Si0.5Ge0.5(100)-(2×1), with one H on each dimer atom, after replacing 3.3 H per nm² by Cl, removal of one surface atom as SiCl(g), A = 1.23 nm² per surface cell
functional: r2SCAN+rVV10
remark: not checked against measurements; an upper bound; one random arrangement of the alloy
lowest removal energy found among the sites, with any ligands supplied by the surface: 5.77 eV

GaN(0001) after 1.0 HCl per nm² adsorb on a surface having three Ga–OH and one Ga–H2O per four top-layer Ga atoms, removal of one surface atom as NH3(g), A = 1.05 nm² per surface cell
functional: RPBE//r2SCAN+rVV10
remark: not checked against measurements; an upper bound; the polar slab has an unscreened field; the starting surface has a lower form
lowest removal energy found among the sites, with any ligands supplied by the surface: 0.66 eV

rearranged configuration of a-SiO2 with free surface OH after HF adsorption at 4.1 molecules/nm², removal of one surface atom as SiF4(g), A = 1.45 nm² per surface cell
functional: RPBE//r2SCAN+rVV10
remark: not checked against measurements; a rebuilt layer, which a real surface needn't reach; an upper bound; one patch of a glass that a learned potential made
lowest removal energy found among the sites, with any ligands supplied by the surface: 6.53 eV

previously adsorbate-free (10-10) face of AlN loaded with 4.3 HF per square nanometer, removal of one surface atom as AlF3(g), A = 0.93 nm² per surface cell
functional: rev-vdW-DF2//r2SCAN+rVV10
remark: not checked against measurements; an upper bound
lowest removal energy found among the sites, with any ligands supplied by the surface: 6.94 eV